DFT results

hexagonal Ti3MoN4 in #187 by HISS+SOC -> mean atomic volume 9 Å3/atom
Si3SnO6 in R-3m by DFT-PBEsol -> lowest zone-center optical phonon frequency (negative if imaginary) 123.8 cm⁻¹
tetragonal Co2PtPdSi2 in #99, +2.25% uniaxial strain along [110], other dimensions held by PET-OMat-S (machine-learned potential) -> strain energy per atom 5.384 meV atom⁻¹, uniaxial stress (tension positive) 5.795 GPa
MgAg2SnSe4 in I-4 by PET-MAD-S 1.6 (machine-learned potential) -> mean atomic volume 27 Å3/atom
MnP-type platinum monogermanide, +1.5% biaxial strain in the (100) plane by SevenNet-0 (machine-learned potential) -> lowest zone-center optical phonon frequency (negative if imaginary) 11.31 cm⁻¹
LaY2Cu in P4mm by DFT (LDA) -> mean atomic volume 26 Å3/atom
orthorhombic K2CsI2Br in #71 by DFT-PBEsol -> transverse acoustic velocity v_T in polycrystalline form 1.305 km/s, Debye temperature from elastic constants 122.6 K
cubic BaNbO3 by SCAN -> DOS within ~0.2 eV of E_F 0.252 states/eV per atom
monoclinic Ni5PtCu4Ga2 in #12 by HSEsol (remark: doubtful: it relaxed to a cell whose proportions differ from the given one's by over 8%) -> mean atomic volume 11 Å3/atom
CaMg2H6 in P4/mmm, +2.4% biaxial strain in the (110) plane by DD-RSH-CAM -> calculated E_g^dir 4.618 eV
monoclinic Sr2ZrPbO6 in #14 by DFT (LDA) -> CBM effective mass 0.49 mₑ
orthorhombic Sr2CdO3 in #44, +2.4% biaxial strain in the (001) plane, other dimensions held by DFT-PBEsol (remark: doubtful: the cells may differ in a second way, such as a distortion that only some of them made, so their differences needn't come from the stated change) -> lowest zone-center optical phonon frequency (negative if imaginary) 68.26 cm⁻¹
tetragonal Cs2NaAuO in #123 by DFT-HSE06 -> calculated energy band gap 1.7 eV
orthorhombic Sr2CdAsSb in #36, +0.5% biaxial strain in the (010) plane by PET-OMat-S (machine-learned potential) (remark: without LO-TO splitting) -> top zone-centre optical mode 156 cm⁻¹
AuCuGa2O4 in P-6m2 by DFT-r2SCAN -> CBM effective mass 0.46 mₑ
cubic Y2AuPd in #225, on the lattice of Y2RhPd by DFT-PBEsol -> electron-phonon coupling constant λ 0.705, mean free path l_e of conduction electrons at room temperature 4.354 nm
BaMgAu2Ga in I-4m2 by DFT (LDA) -> formation enthalpy -0.6 eV per atom
monoclinic ZrMoS4 in #6, +1.5% biaxial strain in the (001) plane by rVV10 -> mean atomic volume 21 Å3/atom
Ni2Ga2Ge in C2/m by SOGGA -> mean atomic volume 13 Å3/atom
orthorhombic Mn2FeNi in #25, at 4 GPa by PET-OMat-S (machine-learned potential) (remark: without LO-TO splitting) -> top zone-centre optical mode 318 cm⁻¹
rhombohedral ScInSb2Te6 in #160, on the lattice of ScBiSb2Te6 by r2SCAN+rVV10 (remark: without LO-TO splitting) -> top zone-centre optical mode 229 cm⁻¹
orthorhombic LiHfNO in #59 by DFT-r2SCAN -> mean atomic volume 11 Å3/atom
rhombohedral Zn2InGa3O8 in #166 by DFT (LDA) -> formation enthalpy -2.0 eV per atom
cubic HfNiCuIn in #216 by DFT-r2SCAN -> DOS within ~0.2 eV of E_F 0.391 states/eV per atom, ⟨v_F⟩ 4.619 10⁵ m/s, G_VRH 60.84 GPa, Young's modulus E in the Hill approximation 160.9 GPa, elastic stiffness constant C11 198.0 GPa, elastic stiffness constant C12 127.0 GPa